Relaxed structures from a DFT study of Rh on Y's site in YAl3N4 (Cm)

They can include metastable forms and reference structures, such as a clean host or a free molecule. Learned potentials proposed many of the starting structures, and made any amorphous part.

A periodic cell (Al54N72RhY17, charge -1, atomic moments summing to 2.5 μB), relaxed in r2SCAN:
144
Lattice="-6.4205 -3.2708 -10.0826 -5.9223 -11.4476 0.0128 -11.8446 6.5415 0.0256" pbc="T T T"
Y -12.327 -8.255 -10.067
Y -12.324 -4.935 -10.069
Y -18.254 -3.194 -10.052
Y -18.266 -9.802 -10.044
Y -18.267 -6.518 -10.048
N -12.186 -9.929 -8.763
N -12.168 -13.264 -8.698
N -18.078 -8.16 -8.707
N -12.19 -6.588 -8.736
N -18.105 -4.861 -8.724
N -12.202 -3.285 -8.729
N -18.116 -1.516 -8.749
N -12.185 -0.001 -8.718
N -18.097 1.821 -8.686
N -15.435 -9.823 -8.598
N -9.529 -8.192 -8.62
N -15.436 -6.533 -8.597
N -21.356 -4.936 -8.586
N -9.531 -4.908 -8.617
N -15.452 -3.244 -8.6
N -9.526 -1.648 -8.617
N -15.439 0.039 -8.598
N -21.272 -8.174 -8.547
Al -10.49 -9.858 -8.004
Al -16.382 -8.177 -7.967
Al -22.322 -6.615 -7.964
Al -10.484 -6.555 -7.995
Al -16.406 -4.886 -7.975
Al -10.493 -3.279 -7.989
Al -16.421 -1.58 -7.987
Al -10.476 -0.011 -7.983
Al -16.406 1.719 -7.977
Al -13.654 -9.863 -7.637
Al -19.551 -8.167 -7.585
Al -13.669 -6.56 -7.624
Al -19.587 -4.895 -7.61
Al -7.742 -4.837 -7.645
Al -13.681 -3.269 -7.616
Al -7.737 -1.711 -7.645
Al -19.588 -1.594 -7.627
Al -13.673 0.013 -7.612
N -13.533 -11.495 -6.652
N -13.54 -8.21 -6.65
N -7.621 -6.5 -6.666
N -19.437 -6.523 -6.611
N -13.556 -4.919 -6.635
N -7.665 -3.273 -6.569
N -19.461 -3.242 -6.641
N -13.555 -1.631 -6.626
N -13.514 1.64 -6.616
N -11.045 -9.827 -6.127
N -16.948 -8.173 -6.092
N -11.049 -6.548 -6.12
N -16.964 -4.888 -6.105
N -11.07 -3.276 -6.121
N -16.975 -1.614 -6.115
N -5.108 -1.65 -6.111
N -11.033 -0.009 -6.108
N -16.961 1.65 -6.088
Al -11.926 -11.47 -5.616
Al -11.93 -8.191 -5.614
Al -17.839 -6.532 -5.577
Al -6.014 -6.518 -5.627
Al -11.945 -4.915 -5.605
Al -17.857 -3.251 -5.597
Al -6.022 -3.27 -5.596
Al -11.943 -1.635 -5.599
Al -11.913 1.633 -5.586
Y -9.111 -9.809 -5.043
Y -15.019 -8.175 -5.009
Y -20.942 -6.542 -5.003
Y -9.11 -6.532 -5.045
Y -15.046 -4.905 -5.006
Y -9.164 -3.27 -4.995
Y -15.057 -1.638 -5.01
Y -9.094 -0.009 -5.038
Y -15.03 1.637 -5.019
N -8.971 -11.44 -3.686
N -8.988 -8.17 -3.695
N -14.917 -6.536 -3.654
N -8.988 -4.918 -3.665
N -14.918 -3.273 -3.655
N -8.983 -1.626 -3.663
N -14.902 0 -3.669
N -8.98 1.629 -3.684
N -14.898 3.269 -3.666
N -12.244 -8.176 -3.564
N -6.318 -6.535 -3.575
N -12.242 -4.908 -3.556
N -18.16 -3.261 -3.558
N -6.315 -3.27 -3.553
N -12.238 -1.641 -3.553
N -6.314 -0.003 -3.576
N -12.231 1.632 -3.554
N -18.156 -6.54 -3.549
Al -7.282 -8.171 -2.944
Al -13.212 -6.537 -2.915
Al -19.103 -4.9 -2.902
Al -7.278 -4.905 -2.935
Al -13.213 -3.276 -2.915
Al -7.273 -1.635 -2.934
Al -13.199 -0.002 -2.925
Al -7.274 1.632 -2.942
Al -13.195 3.271 -2.92
Al -10.465 -8.178 -2.577
Al -10.472 -4.915 -2.561
Al -4.538 -3.269 -2.582
Al -10.47 -1.63 -2.56
Al -16.389 0 -2.556
Al -4.536 0.001 -2.593
Al -10.463 1.638 -2.568
Al -16.405 -6.535 -2.533
Al -16.407 -3.273 -2.534
N -10.342 -9.812 -1.594
N -10.351 -6.549 -1.577
N -16.285 -4.904 -1.559
N -4.417 -4.903 -1.602
N -10.346 -3.274 -1.579
N -16.26 -1.624 -1.576
N -4.416 -1.63 -1.604
N -10.341 0.001 -1.581
N -10.335 3.262 -1.589
N -7.85 -8.177 -1.08
N -7.842 -4.909 -1.065
N -7.839 -1.633 -1.063
N -13.759 0 -1.059
N -1.955 0.001 -1.117
N -7.836 1.639 -1.072
N -13.767 3.271 -1.059
N -13.773 -6.532 -1.049
N -13.775 -3.277 -1.05
Al -8.713 -9.824 -0.561
Al -8.724 -6.555 -0.556
Al -8.726 -3.274 -0.554
Al -2.788 -1.623 -0.572
Al -8.727 0.005 -0.555
Al -8.731 3.277 -0.555
Al -14.699 -4.903 -0.497
Al -14.651 -1.633 -0.543
Al -14.643 1.644 -0.549
Rh -6.004 -11.444 -0.146
Y -5.913 -8.38 0.006
Y -5.905 1.633 0.014
Y -11.831 3.476 0.02

A periodic cell (Al54N72RhY17, charge +1, atomic moments summing to 0.8 μB), relaxed in r2SCAN:
144
Lattice="-6.4205 -3.2708 -10.0826 -5.9223 -11.4476 0.0128 -11.8446 6.5415 0.0256" pbc="T T T"
Y -12.325 -8.236 -10.064
Y -18.251 -3.209 -10.056
Y -12.319 -11.604 -10.035
Y -18.234 0.16 -10.027
N -12.196 -13.349 -8.696
N -12.183 -9.91 -8.747
N -18.092 -8.165 -8.719
N -12.189 -6.573 -8.732
N -18.124 -4.875 -8.726
N -12.21 -3.283 -8.737
N -18.118 -1.536 -8.742
N -12.2 -0.007 -8.73
N -18.126 1.907 -8.691
N -15.438 -9.825 -8.597
N -21.301 -8.174 -8.568
N -9.529 -8.189 -8.617
N -15.443 -6.537 -8.601
N -21.395 -4.945 -8.589
N -9.52 -4.899 -8.618
N -15.46 -3.251 -8.607
N -9.518 -1.653 -8.619
N -15.479 0.046 -8.609
Al -10.485 -9.84 -7.986
Al -16.391 -8.178 -7.979
Al -10.491 -6.558 -7.985
Al -16.415 -4.895 -7.984
Al -10.514 -3.277 -7.984
Al -16.416 -1.602 -7.983
Al -10.494 -0.001 -7.989
Al -16.371 1.716 -7.957
Al -22.285 -6.612 -7.936
Al -13.666 -9.846 -7.634
Al -19.549 -8.171 -7.585
Al -13.676 -6.555 -7.625
Al -19.599 -4.899 -7.608
Al -7.796 -4.828 -7.613
Al -13.69 -3.274 -7.622
Al -7.794 -1.715 -7.612
Al -19.601 -1.605 -7.628
Al -13.683 0.007 -7.617
N -13.518 -11.504 -6.675
N -7.606 -6.489 -6.695
N -13.54 -8.207 -6.639
N -19.47 -6.53 -6.609
N -13.562 -4.919 -6.631
N -7.673 -3.271 -6.552
N -19.48 -3.244 -6.635
N -13.572 -1.632 -6.633
N -13.54 1.636 -6.625
N -11.036 -9.826 -6.114
N -16.963 -8.179 -6.106
N -11.041 -6.548 -6.112
N -16.979 -4.895 -6.113
N -11.079 -3.275 -6.126
N -16.974 -1.617 -6.118
N -5.106 -1.648 -6.127
N -11.042 -0.011 -6.117
N -16.967 1.656 -6.114
Al -11.921 -11.462 -5.615
Al -11.927 -8.189 -5.602
Al -17.85 -6.54 -5.599
Al -11.95 -4.918 -5.604
Al -17.86 -3.252 -5.614
Al -6.024 -3.265 -5.582
Al -11.955 -1.636 -5.606
Al -17.851 0.021 -5.606
Al -11.926 1.628 -5.596
Y -9.099 0 -5.053
Y -9.104 -9.82 -5.012
Y -15.036 -8.165 -5.015
Y -20.943 -6.534 -4.97
Y -9.095 -6.535 -5.046
Y -15.06 -4.908 -5.014
Y -9.187 -3.27 -4.979
Y -15.058 -1.651 -5.004
Y -15.037 1.635 -5.009
N -8.973 -8.168 -3.686
N -8.985 -4.924 -3.666
N -8.984 -1.61 -3.672
N -14.911 -0.009 -3.666
N -8.986 1.636 -3.694
N -14.887 3.268 -3.657
N -8.922 -11.443 -3.623
N -18.147 -6.554 -3.563
N -14.937 -6.527 -3.636
N -6.311 -6.526 -3.584
N -12.248 -4.912 -3.553
N -18.15 -3.251 -3.569
N -14.943 -3.293 -3.632
N -12.251 -1.65 -3.557
N -6.295 0.001 -3.57
N -12.235 1.623 -3.561
N -12.237 -8.176 -3.545
N -6.297 -3.259 -3.547
Al -7.268 -8.157 -2.941
Al -13.216 -6.534 -2.918
Al -19.033 -4.903 -2.933
Al -7.276 -4.899 -2.932
Al -13.219 -3.286 -2.919
Al -7.278 -1.629 -2.936
Al -13.203 -0.011 -2.928
Al -7.281 1.639 -2.947
Al -13.183 3.254 -2.92
Al -10.449 -8.179 -2.567
Al -16.436 -6.577 -2.563
Al -10.47 -4.921 -2.558
Al -4.521 -3.261 -2.569
Al -16.442 -3.234 -2.561
Al -10.473 -1.63 -2.566
Al -16.394 0.014 -2.555
Al -4.526 0.003 -2.582
Al -10.471 1.623 -2.576
N -10.274 -9.829 -1.573
N -10.341 -6.556 -1.568
N -4.407 -4.893 -1.592
N -10.347 -3.274 -1.587
N -16.293 -1.618 -1.562
N -4.349 -1.61 -1.579
N -10.342 -0.002 -1.586
N -10.366 3.254 -1.582
N -16.424 -4.906 -1.516
N -7.806 -8.17 -1.062
N -13.808 -6.519 -1.054
N -7.836 -4.906 -1.064
N -13.808 -3.291 -1.052
N -7.831 -1.631 -1.068
N -13.764 -0.011 -1.057
N -1.706 0.001 -1.057
N -7.838 1.646 -1.076
N -13.725 3.263 -1.042
Al -8.726 -3.271 -0.557
Al -8.726 0.003 -0.559
Al -8.741 3.272 -0.565
Al -8.677 -9.797 -0.533
Al -8.718 -6.544 -0.548
Al -14.688 -4.903 -0.496
Al -14.663 -1.633 -0.548
Al -2.752 -1.649 -0.541
Al -14.637 1.635 -0.539
Y -11.86 -6.535 0.026
Rh -17.729 -4.901 0.011
Y -11.854 -3.255 0.02
Y -5.894 -1.66 0.005
Y -5.897 1.627 -0.002

A periodic cell (Al54N72RhY17, charge +3, atomic moments summing to 0.9 μB), relaxed in r2SCAN with forces of up to 0.13 eV/Å left:
144
Lattice="-6.4205 -3.2708 -10.0826 -5.9223 -11.4476 0.0128 -11.8446 6.5415 0.0256" pbc="T T T"
Y -18.268 -9.804 -10.054
Y -12.321 -11.536 -10.035
Y -18.233 0.087 -10.025
N -12.191 -13.36 -8.776
N -18.117 1.914 -8.77
N -12.183 -9.877 -8.739
N -18.099 -8.163 -8.712
N -12.197 -6.566 -8.727
N -18.128 -4.882 -8.707
N -12.212 -3.282 -8.732
N -18.114 -1.572 -8.726
N -12.204 -0.006 -8.729
N -15.445 -9.816 -8.603
N -21.295 -8.174 -8.559
N -9.529 -8.187 -8.616
N -15.448 -6.535 -8.606
N -21.398 -4.934 -8.587
N -9.527 -4.906 -8.627
N -15.458 -3.261 -8.61
N -9.529 -1.643 -8.629
N -15.481 0.031 -8.612
Al -10.481 -9.821 -7.978
Al -16.394 -8.17 -7.974
Al -10.504 -6.566 -7.979
Al -16.41 -4.9 -7.974
Al -10.527 -3.277 -7.983
Al -16.402 -1.627 -7.974
Al -10.506 0.015 -7.985
Al -16.309 1.692 -7.97
Al -22.227 -6.593 -7.946
Al -13.682 -9.821 -7.643
Al -19.532 -8.171 -7.56
Al -13.683 -6.549 -7.621
Al -19.594 -4.896 -7.588
Al -7.833 -4.855 -7.645
Al -13.692 -3.278 -7.617
Al -7.836 -1.69 -7.646
Al -19.61 -1.624 -7.629
Al -13.673 -0.004 -7.606
N -13.512 -11.505 -6.716
N -7.591 -6.486 -6.728
N -7.633 -3.271 -6.65
N -13.549 -8.203 -6.632
N -19.485 -6.527 -6.582
N -13.562 -4.917 -6.619
N -19.485 -3.242 -6.609
N -13.565 -1.639 -6.628
N -13.548 1.63 -6.618
N -5.114 -1.643 -6.18
N -16.972 1.652 -6.17
N -11.034 -9.823 -6.113
N -16.969 -8.175 -6.098
N -11.035 -6.55 -6.107
N -16.974 -4.896 -6.098
N -11.051 -3.277 -6.117
N -16.96 -1.624 -6.11
N -11.038 -0.007 -6.112
Al -11.921 -11.453 -5.636
Al -11.929 -8.185 -5.597
Al -17.849 -6.537 -5.591
Al -11.941 -4.918 -5.598
Al -17.852 -3.255 -5.608
Al -6.008 -3.265 -5.625
Al -11.943 -1.64 -5.601
Al -17.841 0.01 -5.622
Al -11.929 1.627 -5.587
Y -9.082 -6.544 -5.058
Y -9.088 0.01 -5.066
Y -9.114 -9.833 -4.988
Y -15.039 -8.149 -5.005
Y -15.052 -4.907 -4.997
Y -9.132 -3.27 -5.016
Y -15.038 -1.664 -4.991
Y -3.203 -1.613 -4.995
Y -15.05 1.63 -5.01
N -8.973 -8.168 -3.684
N -8.991 -4.918 -3.692
N -8.988 -1.616 -3.7
N -14.914 -0.011 -3.668
N -8.989 1.638 -3.699
N -14.888 3.273 -3.666
N -8.903 -11.447 -3.572
N -14.951 -6.52 -3.6
N -6.312 -6.526 -3.601
N -12.26 -4.912 -3.55
N -14.955 -3.303 -3.591
N -6.3 -3.26 -3.593
N -12.263 -1.654 -3.559
N -6.29 -0.002 -3.588
N -12.238 1.625 -3.557
N -12.245 -8.173 -3.544
N -18.135 -6.549 -3.526
N -18.14 -3.255 -3.533
Al -7.28 -1.629 -2.952
Al -7.281 1.641 -2.95
Al -7.27 -8.149 -2.939
Al -13.211 -6.532 -2.906
Al -19.012 -4.904 -2.939
Al -7.28 -4.9 -2.949
Al -13.212 -3.288 -2.904
Al -13.204 -0.011 -2.928
Al -13.187 3.247 -2.919
Al -10.459 -8.169 -2.571
Al -10.476 -4.918 -2.576
Al -4.527 -3.263 -2.581
Al -10.478 -1.64 -2.587
Al -16.397 0.028 -2.563
Al -4.534 0.003 -2.567
Al -10.474 1.606 -2.584
Al -16.439 -6.619 -2.543
Al -16.446 -3.192 -2.542
N -10.279 -9.822 -1.57
N -10.341 -6.547 -1.578
N -4.409 -4.887 -1.598
N -10.344 -3.275 -1.605
N -4.357 -1.618 -1.576
N -10.339 -0.016 -1.6
N -10.368 3.231 -1.565
N -16.296 -1.596 -1.544
N -16.434 -4.905 -1.395
N -7.801 -8.155 -1.06
N -7.833 -4.899 -1.084
N -7.831 -1.634 -1.09
N -13.757 -0.011 -1.054
N -7.839 1.638 -1.083
N -13.811 -6.522 -1.037
N -13.803 -3.288 -1.029
N -1.694 0.003 -0.979
N -13.72 3.254 -1.039
Al -8.723 -6.524 -0.557
Al -8.726 -3.268 -0.57
Al -8.724 -0.006 -0.569
Al -8.732 3.256 -0.558
Al -8.705 -9.749 -0.519
Al -2.781 -1.695 -0.525
Al -14.652 -1.623 -0.535
Al -14.64 1.623 -0.539
Al -14.63 -4.902 -0.445
Rh -17.746 -4.903 0.027
Y -5.911 -4.943 0.01
Y -11.827 -3.255 0.024
Y -5.912 -1.654 0.008
Y -11.816 0.037 0.024
Y -5.907 1.626 0.003

A periodic cell (Al54N72RhY17, charge -2, atomic moments summing to 1.7 μB), relaxed in r2SCAN:
144
Lattice="-6.4205 -3.2708 -10.0826 -5.9223 -11.4476 0.0128 -11.8446 6.5415 0.0256" pbc="T T T"
Y -18.275 -9.8 -10.053
Y -12.313 -8.28 -10.063
Y -18.277 -6.511 -10.053
Y -12.305 -4.945 -10.067
Y -18.249 -3.173 -10.055
Y -12.308 -1.64 -10.066
N -12.183 -9.967 -8.774
N -18.13 -1.483 -8.77
N -12.205 -13.27 -8.654
N -18.083 -8.158 -8.715
N -12.195 -6.601 -8.738
N -18.106 -4.852 -8.734
N -12.214 -3.292 -8.726
N -12.191 0.006 -8.723
N -15.435 -9.828 -8.594
N -9.538 -8.195 -8.624
N -15.439 -6.535 -8.595
N -21.358 -4.944 -8.598
N -9.551 -4.909 -8.6
N -15.461 -3.238 -8.603
N -9.543 -1.651 -8.597
N -15.448 0.046 -8.608
N -18.146 1.827 -8.649
N -21.277 -8.175 -8.53
Al -10.491 -9.876 -8.007
Al -16.388 -8.181 -7.975
Al -22.35 -6.626 -7.959
Al -10.49 -6.559 -7.993
Al -16.41 -4.883 -7.976
Al -10.506 -3.282 -7.981
Al -16.441 -1.562 -8.002
Al -10.483 -0.011 -7.983
Al -16.446 1.732 -7.982
Al -13.644 -9.883 -7.642
Al -19.558 -8.165 -7.589
Al -13.671 -6.566 -7.623
Al -19.593 -4.895 -7.623
Al -7.767 -4.831 -7.63
Al -13.693 -3.27 -7.616
Al -7.755 -1.717 -7.629
Al -19.592 -1.582 -7.635
Al -13.684 0.021 -7.625
N -13.523 -8.223 -6.664
N -19.464 -3.24 -6.658
N -13.535 -11.492 -6.627
N -19.433 -6.519 -6.62
N -7.645 -6.506 -6.648
N -13.575 -4.923 -6.631
N -13.556 -1.624 -6.639
N -13.513 1.64 -6.62
N -7.689 -3.271 -6.532
N -11.029 -9.836 -6.122
N -16.952 -8.177 -6.105
N -11.061 -6.549 -6.12
N -16.964 -4.885 -6.111
N -11.089 -3.279 -6.118
N -5.098 -1.654 -6.086
N -16.994 -1.605 -6.133
N -11.038 -0.01 -6.111
N -16.973 1.651 -6.075
Al -11.92 -11.476 -5.605
Al -11.922 -8.203 -5.614
Al -17.839 -6.533 -5.584
Al -6.031 -6.511 -5.627
Al -11.961 -4.919 -5.604
Al -6.031 -3.267 -5.582
Al -17.862 -3.247 -5.609
Al -11.951 -1.633 -5.601
Al -11.917 1.631 -5.59
Y -9.087 -9.815 -5.032
Y -15.015 -8.215 -5.04
Y -20.92 -6.525 -4.991
Y -9.127 -6.534 -5.034
Y -15.059 -4.906 -4.985
Y -9.189 -3.279 -4.976
Y -15.07 -1.602 -5.042
Y -9.101 -0.032 -5.034
Y -15.035 1.659 -5.032
N -8.933 -11.434 -3.665
N -8.98 -8.171 -3.688
N -14.885 -6.589 -3.702
N -8.982 -4.925 -3.651
N -14.887 -3.223 -3.704
N -14.891 0.025 -3.683
N -8.962 1.604 -3.689
N -14.891 3.275 -3.663
N -12.221 -8.191 -3.562
N -18.154 -6.559 -3.575
N -6.313 -6.527 -3.572
N -12.237 -4.912 -3.556
N -18.159 -3.239 -3.586
N -12.218 -1.634 -3.553
N -8.97 -1.638 -3.647
N -6.294 -0.009 -3.561
N -12.219 1.63 -3.56
N -6.305 -3.271 -3.533
Al -7.272 -8.169 -2.941
Al -13.204 -6.557 -2.93
Al -7.27 -4.905 -2.927
Al -13.208 -3.263 -2.93
Al -7.259 -1.639 -2.925
Al -13.192 0.005 -2.933
Al -7.26 1.62 -2.942
Al -13.186 3.272 -2.922
Al -19.056 -4.899 -2.834
Al -10.449 -8.19 -2.565
Al -16.399 -6.567 -2.587
Al -10.468 -4.923 -2.551
Al -4.523 -3.26 -2.572
Al -16.403 -3.24 -2.587
Al -10.46 -1.634 -2.55
Al -16.377 0.018 -2.564
Al -4.502 0 -2.58
Al -10.449 1.625 -2.576
N -16.193 -4.904 -1.787
N -10.318 -9.818 -1.579
N -10.342 -6.557 -1.569
N -4.406 -4.893 -1.598
N -10.341 -3.281 -1.571
N -16.24 -1.602 -1.607
N -4.392 -1.625 -1.592
N -10.328 -0.006 -1.578
N -10.315 3.242 -1.618
N -7.835 -8.185 -1.072
N -13.77 -6.538 -1.067
N -7.835 -4.915 -1.054
N -13.772 -3.272 -1.068
N -7.829 -1.638 -1.052
N -13.75 0.007 -1.066
N -1.887 0.001 -1.067
N -7.82 1.633 -1.07
N -13.754 3.279 -1.056
Al -14.732 -4.903 -0.554
Al -14.648 -1.63 -0.56
Al -2.753 -1.594 -0.558
Al -8.717 0.003 -0.551
Al -8.727 3.275 -0.571
Al -8.676 -9.855 -0.544
Al -8.712 -6.569 -0.548
Al -8.719 -3.28 -0.545
Al -14.631 1.655 -0.548
Rh -17.492 -4.9 -0.169
Y -5.884 -8.45 -0.013
Y -11.809 3.546 -0.003

A periodic cell (Al27N36RhY8, charge -3, atomic moments summing to 0.9 μB), relaxed in r2SCAN with forces of up to 0.23 eV/Å left:
72
Lattice="0 -9.8123 0 9.1326 0 5.0285 -8.6343 -4.9061 5.0669" pbc="T T T"
N 0.151 -8.275 1.314
N 0.132 -4.871 1.251
N 0.1 -1.465 1.328
Al 1.808 -4.874 2.049
Al 1.786 -1.521 2.04
Al 1.806 -8.23 2.052
Al -1.326 -11.37 2.427
Al -1.3 -8.208 2.401
Al -1.316 -4.877 2.398
N -1.204 -6.518 3.386
N -1.201 -3.243 3.415
N -1.244 -9.779 3.502
N 4.705 -8.141 3.481
N 4.682 -4.897 3.465
N 4.721 -1.644 3.461
N 1.29 -4.884 3.939
N -4.554 -13.025 4.024
N 1.269 -11.412 3.951
N -4.632 -9.785 3.977
N 1.283 -8.174 3.952
N -4.575 -6.513 4.043
N 7.195 -6.524 3.971
N 7.058 -9.797 4.06
Al 0.391 -6.534 4.44
Al -5.505 -11.426 4.499
Al 0.381 -9.788 4.481
Al 6.331 -8.169 4.535
Al -5.512 -8.14 4.495
Al 6.331 -4.891 4.481
Al 0.399 -3.239 4.451
Al 6.338 -1.615 4.524
Al -5.501 -4.86 4.562
Y 3.2 -11.403 5.015
Y -8.604 -11.577 5.064
Y -2.732 -9.814 5.073
Y 3.188 -8.129 5.07
Y -2.607 -6.517 5.094
Y 3.198 -4.885 5.113
Y -2.619 -3.28 5.108
N -2.576 -11.436 6.437
N 3.363 -9.789 6.376
N -2.593 -8.182 6.418
N 0.073 -6.578 6.424
N 3.338 -6.529 6.439
N 3.381 -3.189 6.377
N -5.825 -11.427 6.523
N 0.103 -9.799 6.536
N -5.84 -8.135 6.525
N 6.001 -8.14 6.55
N -2.482 -4.903 6.474
N 6 -4.879 6.517
N 0.112 -3.216 6.485
N 6.016 -11.423 6.554
N -5.721 -4.879 6.591
Al 5.059 -9.783 7.136
Al -0.864 -11.435 7.17
Al -0.874 -8.163 7.15
Al 5.043 -6.515 7.182
Al 5.065 -3.228 7.164
Al -0.763 -4.924 7.358
Al 1.868 -13.026 7.513
Al -4.07 -11.438 7.54
Al 1.898 -9.789 7.521
Al -4.071 -8.158 7.536
Al 1.782 -6.47 7.617
Al -3.977 -4.889 7.571
N 2.245 -4.794 8.363
N 2.041 -11.406 8.478
N 2.052 -8.187 8.468
N -1.452 -8.178 9.02
Rh 0.6 -5.115 9.524
Y 0.513 -7.98 10.042

A periodic cell (Al27N36RhY8, charge +3, net moment 1 μB), relaxed in HSE06 with forces of up to 0.16 eV/Å left:
72
Lattice="0 -9.8123 0 9.1326 0 5.0285 -8.6343 -4.9061 5.0669" pbc="T T T"
Y 0.036 -6.599 0.024
Y 0.036 -3.215 0.025
N 0.131 -8.462 1.227
N 0.129 -1.355 1.229
N 0.152 -4.907 1.287
Al 1.962 -8.23 2.082
Al 1.856 -4.906 2.075
Al 1.961 -1.585 2.08
Al -1.431 -11.402 2.434
Al -1.43 -8.224 2.432
Al -1.344 -4.906 2.396
N -1.207 -9.813 3.412
N -1.189 -6.582 3.352
N 4.718 -4.909 3.438
N -1.19 -3.23 3.356
N 4.777 -8.192 3.48
N 4.774 -1.626 3.479
N 1.318 -8.189 3.882
N 1.296 -4.908 3.93
N 1.314 -1.627 3.878
N -4.621 -9.814 3.98
N -4.634 -6.517 4.014
N -4.636 -3.298 4.015
Al 0.419 -9.814 4.44
Al 0.429 -6.554 4.394
Al 0.428 -3.263 4.394
Al -5.514 -11.447 4.493
Al -5.512 -8.181 4.492
Al 6.351 -8.097 4.523
Al 6.339 -4.908 4.467
Al 6.347 -1.72 4.524
Al -5.478 -4.909 4.597
Y -2.687 -9.817 5.062
Y 3.229 -8.159 5.059
Y -2.651 -6.528 5.057
Y 3.21 -4.907 5.053
Y -2.656 -3.293 5.058
Y 3.224 -1.663 5.057
N -2.56 -11.469 6.385
N 3.326 -9.817 6.366
N -2.561 -8.165 6.385
N 3.312 -6.516 6.444
N 3.311 -3.301 6.447
N -5.846 -11.475 6.522
N 0.102 -9.815 6.477
N -5.846 -8.151 6.521
N 5.996 -8.171 6.499
N 0.132 -6.559 6.493
N -2.466 -4.911 6.469
N 6.005 -4.906 6.505
N 0.135 -3.259 6.492
N 5.995 -1.644 6.499
N -5.719 -4.907 6.565
Al -0.854 -11.44 7.138
Al 5.015 -9.813 7.135
Al -0.855 -8.192 7.139
Al -0.732 -4.908 7.081
Al 5.035 -6.511 7.162
Al 5.033 -3.304 7.163
Al 1.824 -13 7.502
Al -4.015 -11.456 7.525
Al 1.857 -9.815 7.492
Al -4.016 -8.174 7.524
Al 1.825 -6.628 7.498
Al -3.965 -4.908 7.555
N 1.981 -11.425 8.51
N 1.981 -8.204 8.509
N 1.82 -4.909 8.694
N -1.374 -11.433 9.026
N -1.375 -8.195 9.027
N -1.183 -4.907 9.152
Rh 0.502 -4.912 10.065

A periodic cell (Al27N36RhY8, charge +1, net moment 1 μB), relaxed in HSE06 with forces of up to 0.16 eV/Å left:
72
Lattice="0 -9.8123 0 9.1326 0 5.0285 -8.6343 -4.9061 5.0669" pbc="T T T"
Y 0.017 -6.641 0.023
Y 0.019 -3.176 0.022
N 0.119 -8.435 1.305
N 0.143 -4.909 1.261
N 0.119 -1.383 1.305
Al 1.872 -8.252 2.08
Al 1.837 -4.907 2.059
Al 1.872 -1.563 2.08
Al -1.382 -11.379 2.443
Al -1.383 -8.253 2.442
Al -1.332 -4.91 2.394
N -1.192 -6.575 3.359
N 4.712 -4.911 3.422
N -1.191 -3.244 3.36
N -1.258 -9.816 3.501
N 4.771 -8.207 3.463
N 4.769 -1.613 3.461
N 1.305 -8.192 3.927
N 1.284 -4.907 3.923
N 1.302 -1.621 3.926
N -4.663 -9.812 3.972
N -4.645 -6.523 3.983
N -4.646 -3.29 3.983
Al 0.412 -6.555 4.418
Al 0.412 -3.26 4.419
Al -5.541 -11.458 4.476
Al 0.388 -9.813 4.477
Al -5.541 -8.167 4.477
Al 6.377 -8.164 4.488
Al -5.545 -4.908 4.524
Al 6.34 -4.907 4.453
Al 6.375 -1.65 4.487
Y 3.23 -8.173 5.046
Y -2.67 -6.53 5.03
Y 3.205 -4.907 5.034
Y -2.673 -3.292 5.03
Y 3.229 -1.647 5.045
Y -2.754 -9.814 5.092
N -2.574 -11.483 6.391
N 3.323 -9.816 6.377
N -2.576 -8.15 6.392
N 3.32 -6.526 6.409
N -2.507 -4.91 6.415
N 3.319 -3.291 6.41
N -5.859 -11.482 6.524
N 0.09 -9.814 6.506
N 6.005 -8.187 6.496
N -5.859 -8.144 6.525
N 0.106 -6.559 6.468
N -5.752 -4.907 6.54
N 6.008 -4.907 6.49
N 0.107 -3.258 6.468
N 6.007 -1.629 6.495
Al -0.864 -11.447 7.135
Al 5.024 -9.814 7.131
Al -0.865 -8.182 7.135
Al 5.04 -6.526 7.133
Al -0.778 -4.908 7.107
Al 5.04 -3.288 7.133
Al -4.035 -11.476 7.521
Al 1.848 -9.817 7.504
Al -4.035 -8.157 7.523
Al 1.818 -6.574 7.485
Al -3.999 -4.91 7.511
Al 1.817 -3.246 7.486
N 1.967 -11.451 8.491
N 1.967 -8.181 8.489
N 1.833 -4.91 8.548
N -1.395 -11.445 9.019
N -1.394 -8.18 9.019
N -1.198 -4.906 9.039
Rh 0.531 -4.911 10.053

A periodic cell (Al27N36RhY8), relaxed in HSE06:
72
Lattice="0 -9.8123 0 9.1326 0 5.0285 -8.6343 -4.9061 5.0669" pbc="T T T"
Y 0.024 -6.694 0.033
Y 0.024 -3.117 0.035
N 0.141 -4.906 1.233
N 0.118 -8.439 1.373
N 0.118 -1.372 1.374
Al 1.827 -4.905 2.048
Al 1.845 -8.263 2.094
Al 1.845 -1.546 2.094
Al -1.316 -4.906 2.389
Al -1.365 -11.363 2.456
Al -1.365 -8.262 2.456
N -1.19 -6.564 3.366
N 4.72 -4.908 3.427
N -1.189 -3.248 3.367
N -1.274 -9.813 3.545
N 4.777 -8.211 3.455
N 4.778 -1.605 3.453
N 1.282 -4.904 3.918
N 1.314 -11.428 3.963
N -4.67 -9.809 3.975
N 1.315 -8.192 3.963
N -4.645 -6.521 3.974
N -4.646 -3.285 3.973
Al 0.412 -6.555 4.427
Al 0.412 -3.253 4.428
Al -5.546 -11.46 4.472
Al 0.387 -9.81 4.5
Al -5.547 -8.16 4.472
Al 6.4 -8.191 4.471
Al -5.575 -4.904 4.489
Al 6.357 -4.905 4.458
Al 6.401 -1.617 4.47
Y 3.249 -8.178 5.047
Y -2.674 -6.537 5.022
Y 3.204 -4.906 5.03
Y -2.675 -3.277 5.021
Y 3.251 -1.632 5.045
Y -2.774 -9.814 5.114
N -2.574 -11.484 6.401
N 3.327 -9.812 6.391
N -2.574 -8.144 6.401
N 3.335 -6.53 6.392
N -2.515 -4.906 6.385
N 3.335 -3.279 6.392
N -5.858 -11.482 6.528
N 0.088 -9.811 6.522
N 6.012 -8.19 6.5
N -5.859 -8.139 6.528
N 0.099 -6.559 6.455
N -5.754 -4.904 6.536
N 6.015 -4.904 6.491
N 0.1 -3.251 6.455
N 6.012 -1.618 6.498
Al -0.861 -11.448 7.143
Al 5.032 -9.81 7.136
Al -0.861 -8.175 7.143
Al 5.049 -6.531 7.124
Al -0.785 -4.905 7.106
Al 5.049 -3.277 7.124
Al -4.037 -11.478 7.527
Al 1.847 -9.813 7.518
Al -4.038 -8.15 7.527
Al 1.819 -6.558 7.471
Al -3.998 -4.907 7.495
Al 1.819 -3.255 7.471
N 1.852 -4.906 8.449
N 1.969 -11.456 8.485
N 1.969 -8.17 8.484
N -1.391 -11.45 9.023
N -1.391 -8.171 9.024
N -1.205 -4.904 8.991
Rh 0.572 -4.908 10.023
